First-principles data

Measurements on Ag2SiS3 (P21/c) find a density of 4.3988 g/cm³ (monoclinic, calculated from X-ray cell). r2SCAN+rVV10 predicts that Ag2SiS3 (space group P2_1/c) has a volumetric mass density of 4.49 g cm⁻³, an energy above the lowest-energy combination of other phases of 7 meV/atom and a cohesive energy of 3.85 eV atom⁻¹.

derived from VASP (r2SCAN) and from the RPA on formation and cohesion (on r2SCAN's orbitals) gives CaNi2SiP (space group P4/nmm) a shift in formation energy E_f on going from DFT to RPA of 0.115 eV atom⁻¹.

r2SCAN gives MgOsO4 (space group Cmmm) a cell volume per atom of 11 Å3/atom.

r2SCAN gives thortveitite-type Sc2Ge2O7 a cell volume per atom of 12 Å3/atom.

r2SCAN predicts that the (10-11) La2GdO3 surface (space group P-3m1) has a surface energy γ of 1.0 J m⁻².

r2SCAN gives the (210) Ga4GeS4 surface (space group Pa-3) a surface energy γ of 0.7 J m⁻².

r2SCAN predicts that the (112) CePdPtGe2 surface (space group P4/nmm) has an electron work function of 4.0 eV.

r2SCAN+rVV10 gives CaNi2Al (space group P63/mmc) a cell volume per atom of 18 Å3/atom.

r2SCAN+rVV10 gives YAlSe3 (space group Pm) a formation energy from the elements of -1.6 eV atom⁻¹.

r2SCAN predicts that the (001) surface of NaLaTa2O7 (space group I-4m2) has an ionization potential (IP) of 4.5 eV.

r2SCAN predicts that LiAg4F5 (space group P3m1) has a volumetric mass density of 6.55 g cm⁻³, an energy above the lowest-energy combination of other phases of 62 meV/atom and a cohesive energy of 3.24 eV atom⁻¹.

r2SCAN gives Ag3Ga (space group P-6m2) a B_0 of 98 GPa.